* MgTiF6 (Fm-3m): DFT (PBE) G 39 GPa, elastic modulus (E) 100 GPa
* C2MoSe2Ti3 (P3m1): DFT (PBE) G 90 GPa, elastic modulus (E) 227 GPa
* Li2Pt4ZnAl (P4/mmm): DFT (r2SCAN) G 56 GPa, elastic modulus (E) 150 GPa
* Gd2Pd3RhSn2 (R3m): DFT (PBE) G 14.9 GPa, elastic modulus (E) 43 GPa
* TiBeSi (Pnma): DFT (r2SCAN) G 122 GPa, elastic modulus (E) 287 GPa
* BeO2Pb (C2221): r2SCAN+rVV10 G 37.9 GPa, elastic modulus (E) 89.1 GPa
* AgBaSn (P-6m2): DFT (r2SCAN) G 20 GPa, elastic modulus (E) 51 GPa
* BaIn2As2 (P63/mmc): r2SCAN+rVV10 G 30 GPa, elastic modulus (E) 76 GPa
* tetragonal zirconium oxysulfide: DFT (PBE) G 86.4 GPa, elastic modulus (E) 221 GPa
* lutetium nickel borocarbide (I4/mmm): DFT (r2SCAN) G 83.6 GPa, elastic modulus (E) 221 GPa
* LiNiScSi (F-43m): DFT (PBE) G 74 GPa, elastic modulus (E) 180 GPa
* sodium triborate (P21), no spin: r2SCAN+rVV10 G 30.9 GPa, elastic modulus (E) 82.3 GPa
* Al3C4ScTa (P-6m2): DFT (PBE) G 142.1 GPa, elastic modulus (E) 341 GPa
* Heusler GaNbRu2 (Fm-3m): DFT (r2SCAN) G 124.2 GPa, elastic modulus (E) 320 GPa
* AlCu4Ti (F-43m): DFT (r2SCAN) G 63 GPa, elastic modulus (E) 165 GPa
* lithium gallium hydride (Cc): DFT (r2SCAN) G 2.9 GPa, elastic modulus (E) 7 GPa